Calculated properties

| Crystal | Symmetry | System | Method | Result |
|---|---|---|---|---|
| Pb4CdS3Se2 | I4mm | +2.25% biaxial strain in the (110) plane, other dimensions held | HSE | lowest zone-centre optic mode frequency (negative when imaginary) -73.21 cm⁻¹ |
| monoclinic bismuth triselenide | P21/m | -4.5% biaxial strain in (100), no Poisson relaxation | GGA-PBEsol | lowest zone-centre optic mode frequency (negative when imaginary) 37.34 cm⁻¹ |
| Zn2TeSe | Cm | +1.6% biaxial strain in the (001) plane | GGA-PBEsol | lowest zone-centre optic mode frequency (negative when imaginary) 36.14 cm⁻¹ |
| monoclinic SnGeSe4 | C2 | -3% strain along [100], no Poisson relaxation | HSE | lowest zone-centre optic mode frequency (negative when imaginary) 48.58 cm⁻¹ |
| orthorhombic Ir6Zn3ZrAl2 | Immm | biaxially strained by -1.5% in the (100) plane | PET-OMat-S (machine-learned potential) | lowest zone-centre optic mode frequency (negative when imaginary) 73.66 cm⁻¹ |
| trigonal Cs2La2SSe3 | P3m1 | +1.5% biaxial strain in (0001), no Poisson relaxation | GGA-PBEsol | lowest zone-centre optic mode frequency (negative when imaginary) 30.04 cm⁻¹; ε∞ (isotropic average) 5.274; directionally averaged long-wavelength refractive index 2.297; birefringence Δn (ne − no) -0.217 |
| orthorhombic In2Al2NP3 | Amm2 | biaxially strained by -3% in the (001) plane | r²SCAN | lowest zone-centre optic mode frequency (negative when imaginary) 50.17 cm⁻¹ |
| orthorhombic molybdenum diboride | Pmmn | - | DFT-LDA | lowest zone-centre optic mode frequency (negative when imaginary) 233.5 cm⁻¹ |
| BeCd3ZnTe5 | R3m | - | PET-OMat-S (machine-learned potential) | lowest zone-centre optic mode frequency (negative when imaginary) 23.64 cm⁻¹; orientation-averaged phonon thermal conductivity at 300 K 3.001 W m-1 K-1; 300 K lattice thermal conductivity (LTC) transverse to the c axis 3.129 W m-1 K-1; directionally averaged lattice thermal conductivity at 300 K without isotope scattering 3.052 W m-1 K-1 |
| orthorhombic BePbPAs | I212121 | - | GGA-PBEsol | lowest zone-centre optic mode frequency (negative when imaginary) 60.73 cm⁻¹ |
| rhombohedral magnesium germanium nitride | R-3m | - | PET-MAD-S 1.6 (machine-learned potential) | lowest zone-centre optic mode frequency (negative when imaginary) 167.0 cm⁻¹ |
| trigonal BaCaAg2As2 | P-3m1 | biaxially strained by -1% in the (11-20) plane | GGA-PBEsol | lowest zone-centre optic mode frequency (negative when imaginary) 24.48 cm⁻¹ |
| rhombohedral LaAuO2 | R-3m | +1.5% biaxial strain in (0001), no Poisson relaxation | N12 | lowest zone-centre optic mode frequency (negative when imaginary) 80.80 cm⁻¹ |
| monoclinic ZnC4H4O4 | C2 | - | r²SCAN | lowest zone-centre optic mode frequency (negative when imaginary) 83.24 cm⁻¹; ε∞ (isotropic average) 2.450; directionally averaged long-wavelength refractive index 1.565 |
| tetragonal Ta2AgCu | P4mm | - | PET-MAD-S 1.6 (machine-learned potential) | lowest zone-centre optic mode frequency (negative when imaginary) 114.2 cm⁻¹ |
| cadmium germanium phosphide chalcopyrite | - | biaxially strained by -1% in the (001) plane | GGA-PBEsol | lowest zone-centre optic mode frequency (negative when imaginary) 59.40 cm⁻¹ |
| rhombohedral Hg2Zn2Se3Te | R3m | - | GGA-PBEsol | lowest zone-centre optic mode frequency (negative when imaginary) 20.18 cm⁻¹ |
| cubic VAg3 | Pm-3m | - | GGA-PBEsol | lowest zone-centre optic mode frequency (negative when imaginary) 114.7 cm⁻¹ |
| ilmenite-type zinc metastannate | - | uniaxial [0001] strain of +3.6% | rigid-ion Morse (force field) | lowest zone-centre optic mode frequency (negative when imaginary) 113.2 cm⁻¹ |
| SrIn5 | P6/mmm | +2.25% shear strain between [11-20] and [0001] | r²SCAN | lowest zone-centre optic mode frequency (negative when imaginary) 39.31 cm⁻¹ |
| rhombohedral Cu2Zn3O5 | R3m | - | r²SCAN | lowest zone-centre optic mode frequency (negative when imaginary) 46.24 cm⁻¹ |
| rhombohedral Ag3SbTe3 | R3c | - | r²SCAN | lowest zone-centre optic mode frequency (negative when imaginary) 10.49 cm⁻¹ |
| RbAgZnS2 | C2/c | on the lattice of RbNaZnS2 | r²SCAN | lowest zone-centre optic mode frequency (negative when imaginary) 23.38 cm⁻¹; ε∞ (isotropic average) 5.094; directionally averaged long-wavelength refractive index 2.257 |
| MgTe | R-3m | -3% uniaxial strain along [11-20] | r2SCAN+D3(BJ) | lowest zone-centre optic mode frequency (negative when imaginary) 62.69 cm⁻¹; orientation-averaged phonon thermal conductivity at 300 K 6.967 W m-1 K-1; 300 K lattice thermal conductivity (LTC) transverse to the c axis 9.667 W m-1 K-1; lattice thermal conductivity κL along c at 300 K 1.568 W m-1 K-1; directionally averaged lattice thermal conductivity at 300 K without isotope scattering 7.165 W m-1 K-1 |